Computed values

tetragonal NiRhPt6 in P4/mmm, No. 123 | DFT-r2SCAN | volume: 14.7 Å³ per atom
triclinic RbBiCuBr6 in P1, No. 1 | r2SCAN+U+rVV10 | volume: 34.6 Å³ per atom
PtAu2Sn8 in C2/m | DFT-r2SCAN | volume: 25.2 Å³ per atom
monoclinic LaMg11Pt in C2/m, No. 12 | DFT-r2SCAN | volume: 22.5 Å³ per atom
orthorhombic LuZn3 in Pnma, No. 62 | DFT-r2SCAN | volume: 17.1 Å³ per atom
orthorhombic BaSrPdO3 in Imm2, No. 44 | DFT-r2SCAN | volume: 16.3 Å³ per atom
Mg2ZnNpO6 in R3 | DFT-r2SCAN | volume: 11.4 Å³ per atom
cubic HfNiPtGa in F-43m, No. 216 | DFT-r2SCAN | volume: 15.2 Å³ per atom
tetragonal Sc6Ga2CO in P4/mmm, No. 123 | DFT-r2SCAN | volume: 17.1 Å³ per atom
monoclinic Tm4PbPo4 in C2/m, No. 12 | r2SCAN+rVV10 | volume: 32.7 Å³ per atom
orthorhombic Co2O3 in Pbcn, No. 60 | r2SCAN+U | volume: 8.2 Å³ per atom
monoclinic MnCoZn4 in C2/m, No. 12 | DFT-r2SCAN | volume: 13.3 Å³ per atom